First-principles data

1. Hg$_5$S$_3$Se$_3$Zn in P3m1, #156: Stillinger-Weber (force field) B$_0$ 63 GPa
2. As$_7$BiS$_{12}$ in Pm, #6: DFT (LDA) calculated lowest direct band-gap energy E$_{dir}$ 0.872 eV
3. Co$_2$RhTa in P4/mmm, #123, -2% biaxial strain in the (100) plane: DFT-PBEsol calculated E$_{gap}$ 0.00 eV
4. FeMoV$_2$ in Fm$\bar{3}$m, #225: MACE-MPA-0 (machine-learned potential) VRH shear modulus G 89.40 GPa, Young's modulus (Voigt–Reuss–Hill average) 241.8 GPa, second-order elastic constant C$_{11}$ 426.4 GPa, second-order elastic constant C$_{12}$ 196.8 GPa, second-order elastic constant C$_{44}$ 75.58 GPa, Poisson's ratio from the Hill-averaged bulk and shear moduli 0.352
5. Co$_3$FeNi in Pmm2, #25: HISS (remark: not the ground state) density of states N(E) averaged over approximately E$_F$ ± 0.4 eV 0.287 states/eV per atom, near-E$_F$ spin polarization 1.01 %, highest spin moment of any atom 3.227 μB
6. Zr2Co2Cu in Immm: PET-OMat-S (machine-learned potential) B$_0$ 144 GPa
7. As$_2$AuCuSr$_4$ in P4/mmm, #123: MACE-MPA-0 (machine-learned potential) E$_f$ -0.76 eV per atom
8. AlLu$_2$Si$_2$ in Immm, #71: r²SCAN+SOC (remark: doubtful: it includes the strain energy of another functional's geometry) E$_f$ -0.74 eV per atom
9. NaBa2O6At in Fm-3m: PET-MAD-S 1.6 (machine-learned potential) B$_0$ 82 GPa
10. Al$_4$Ba in I4/mmm, #139, +0.75% biaxial strain in the (001) plane: DFT-r2SCAN (remark: without LO-TO splitting) highest phonon wavenumber at q = 0 (without LO–TO splitting) 328 cm⁻¹
11. Eu$_3$Se$_2$Sn$_2$Te$_3$ in C2/m, #12: DFT-PBEsol VRH shear modulus G 26.10 GPa, Young's modulus (Voigt–Reuss–Hill average) 65.39 GPa, highest spin moment of any atom 6.841 μB, Poisson's ratio from the Hill-averaged bulk and shear moduli 0.253, polycrystalline longitudinal elastic wave velocity v$_l$ 3.409 km s⁻¹, S-wave velocity of the polycrystalline material 1.961 km s⁻¹
12. AlPbRh$_4$Sc$_2$ in P4/mmm, #123: PBEsol+SOC (remark: doubtful: it includes the strain energy of another functional's geometry) E$_f$ -0.82 eV per atom
13. MgMnNZn$_2$ in P4/mmm, #123: MACE-MPA-0 (machine-learned potential) (remark: not the ground state) E$_f$ 0.06 eV per atom
14. zircon-type lutetium arsenate: DD-PBE0 E$_{onset}$ (α = 10 μm⁻¹) 7.872 eV, reflectance at 589 nm 7.659 %, n(589 nm) 1.765, extinction coefficient κ (λ = 589 nm) 0.000, n(193 nm) 1.977, extinction coefficient κ (λ = 193 nm) 0.000
15. SSe$_2$Te$_3$Zn$_6$ in Pmm2, #25: PET-OMAD-S (machine-learned potential) volume 24.5 Å³ per atom
16. LiCa2RuO6 in I4/m, +0.8% uniaxial strain along [110]: r²SCAN+D3(BJ)-ATM density of states N(E) averaged over approximately E$_F$ ± 0.2 eV 0.319 states/eV per atom, near-E$_F$ spin polarization 98.29 %, highest spin moment of any atom 0.628 μB
17. C$_6$H$_{14}$N$_4$O$_4$S$_2$ in P$\bar{1}$, #2, at 2 GPa: DFT (LDA) calculated E$_{gap}$ 2.26 eV
18. molybdenum disulfide in R$\bar{3}$m, #166: r²SCAN+rVV10 density of states N(E) averaged over approximately E$_F$ ± 0.2 eV 0.452 states/eV per atom, mean Fermi speed 3.564 10⁵ m/s
19. TiMnTe4 in P-3m1, -1.5% biaxial strain in the (0001) plane: DFT-HSE06 highest spin moment of any atom 3.795 μB
20. carbonyl sulfide in R3m, #160: AFQMC E$_{coh}$ per atom 4.953 eV per atom
21. B8N2AsP3Sb2 in C2: DFT-r2SCAN E$_{onset}$ (α = 10 μm⁻¹) 2.963 eV, reflectance at 589 nm 30.91 %, n(589 nm) 3.504, extinction coefficient κ (λ = 589 nm) 0.005, n(193 nm) 2.620, extinction coefficient κ (λ = 193 nm) 2.856
22. Co$_3$FeNi$_{12}$ in P4/mmm, #123: DFT-PBEsol calculated E$_{gap}$ 0.00 eV
23. Sc4GaC2Bi in P-6m2: DFT-PBEsol volume 17.6 Å³ per atom
24. vanadium dioxide(R), +1.12% shear strain between [110] and [001]: DFT-PBEsol magnetic moment per atom 0.33 Bohr magnetons per atom